Computed values

1. a free-standing (100) film of 6 cation layers cut from monoclinic (P21/c) HfO2, at +3% biaxial strain, bare: r2SCAN+rVV10 (remark: not checked against measurements) surface energy (mean of both faces, relative to the equally strained crystal) 2.07 J m-2, total energy minus that of the strain-free bulk P21/c structure 699.2 meV per cation, relative energy of the identically strained bulk counterpart (unstrained monoclinic P21/c bulk taken as zero) 78.3 meV per cation, abs. face-to-face vacuum-level offset 0.00 eV
2. free-standing (110) slab of monoclinic (P21/c) Hf0.5Zr0.5O2 with 8 cation layers, Hf/Zr/Hf/Zr plane sequence, 1 O replaced per side per 38 Å² cell, with 2 F for every O removed: one-shot HSE06 on r2SCAN+rVV10 orbitals and geometries (remark: not checked against measurements) surface energy (mean of both faces, relative to the crystal and free HF and H2O at 0 K) 0.30 J m-2, relative energy (references: monoclinic P21/c bulk, free HF and free H2O, 0 K) 89.2 meV per cation, bulk energy of the parent phase with respect to monoclinic P21/c bulk 0.1 meV per cation, formation energy of the F-substituted slab from the clean slab and HF with loss of H2O, per O replaced by 2 F (negative if favourable) -2.728 eV, ΔIP vs. bare film (bulk VBM reference, mean of both surfaces) 2.26 eV